formula, symmetry, method, bulk modulus [GPa]
CdNa2K2SbAs, "R3m, rhombohedral", r2SCAN, 16
Mo2WBe3N6, "Cm, monoclinic", r2SCAN, 249
mercury(II) metavanadate, "Pbcn, orthorhombic", r2SCAN, 125
FeMnAs, "Cmc21, orthorhombic", r2SCAN, 79